(101) face of α-cristobalite (SiO$_2$) bearing 4.9 single silanols (≡Si–OH) per square nanometre, reaction Zn-O-H* + Ti(OMe)4 → Zn-O-Ti(OMe)3* + MeOH (next cycle's ligand exchange; following O-H* + ZnMe2 → O-ZnMe* + CH4 and then O-ZnMe* + H2O → O-Zn(OH)* + CH4; the grafted Zn is bonded to one O and one OH of the surface), periodic cell with a 1.63 nm² cross section by r2SCAN+rVV10 -> calculated energy gap of the unreacted thin slab including surface states 5.60 eV, calculated thin-slab band gap including surface states at the transition state 3.65 eV, calculated thin-slab band gap with surface states for the product surface after any gaseous product has desorbed 4.43 eV
Si(100)-2×1 fully terminated by H–Si–Si–H dimers, reaction Si-H* + Al(NMe2)3 → Si-Al(NMe2)2* + HNMe2 (ligand exchange on a hydrogen-ended surface), periodic cell with a 1.18 nm² cross section by HSE06-D3(BJ)//r2SCAN+rVV10 (remark: its k-points omit Γ, so the gap may be too wide) -> calculated energy gap of the unreacted thin slab including surface states 2.12 eV, slab HOMO energy vs. vacuum before reaction -5.50 eV, lowest unoccupied energy level of the starting slab with respect to vacuum -3.38 eV, calculated thin-slab band gap including surface states at the transition state 2.09 eV, calculated thin-slab band gap with surface states for the product surface after any gaseous product has desorbed 2.13 eV, vacuum-referenced highest occupied level of the reacted slab once any volatile product has desorbed -5.18 eV